Computed values

Q: What does HSE06 hybrid DFT give for an interstitial C defect in the near-interface region of a SiO<sub>2</sub>/4H-SiC(1-100) stack (0.1 Å into the amorphous SiO2 from interface 1, bonded to 1 C + 1 O + 1 Si at charge +2, bonded to 1 C + 3 Si at charge -2) (remark: one site in one model; a metastable level; includes a wider rearrangement of the stack; this method missed its lab check)?
A: The E(+1/0) − E<sub>V</sub> in terms of the 4H-SiC valence band edge is 0.84 eV, the +1/0 transition level below the CBM of 4H-SiC is 2.30 eV, the trap energy E<sub>T</sub> − E<sub>V</sub> for the +1/0 transition, with respect to the a-SiO<sub>2</sub> valence band is 2.99 eV and the (+1/0) charge transition level below the CBM of amorphous SiO<sub>2</sub> is 4.48 eV.

Q: What does r2SCAN meta-GGA give for a Si dangling bond (backed by three C) with N in place of the Si near the interface of Al2O3 on 4H-SiC(0001) (0.9 Å from the Al<sub>2</sub>O<sub>3</sub>/4H-SiC(0001) Si-face interface (interface 1), on the 4H-SiC side) (remark: one site in one model; the same calculation in HSE06 missed its lab check)?
A: The E(+1/0) − E<sub>V</sub> in terms of the 4H-SiC valence band edge is 0.46 eV and the E(0/-2) − E<sub>V</sub> in terms of the 4H-SiC valence band edge is 2.57 eV.